HSE06-D3(BJ)//r²SCAN+rVV10 run on bulk ZrF4 (C2/c), etch reaction ZrF4(s) + 2 Hhfac(g) → ZrF2(hfac)2(g) + 2 HF(g) (remark: only r2SCAN+rVV10 has a lab check's verdict) finished: overall reaction energy per atom removed = 1.94 eV
HSE06-D3(BJ)//r²SCAN+rVV10 run on fluorinated α-Al2O3(0001), with 15.3 F per nm², reaction Al* + 3 F* + 3 SiI4(g) → Al vacancy + AlI3(g) + 3 SiFI3(g) at a top Al atom (originally bonded to 3 O and 3 F), 1.37 nm² cell (remark: r2SCAN+rVV10 missed its lab check on which materials etch) finished: overall reaction energy per atom removed = 4.04 eV
ωB97M-V//r²SCAN+rVV10 run on amorphous HfO2 with 6.7 F per nm², reaction Hf* + 4 F* + 2 HCOOH(g) → Hf vacancy + HfF2(HCOO)2(g) + 2 HF(g) at a top Hf atom (originally bonded to 5 F and 1 O), 1.19 nm² cell (remark: r2SCAN+rVV10 missed its lab check on which materials etch; one patch of a glass that a learned potential made; the surface is metastable, as it has a lower form) finished: overall reaction energy per atom removed = 4.71 eV
r²SCAN+rVV10 run on α-AlF3(01-12) with one extra AlF3 formula unit, reaction Al* + 3 F* + 2 Hacac(g) → AlF(acac)2(g) + 2 HF(g) at the added Al atom (originally bonded to 5 F), 1.92 nm² slab cell (remark: this method missed its lab check on which materials etch) finished: overall reaction energy per atom removed = 2.40 eV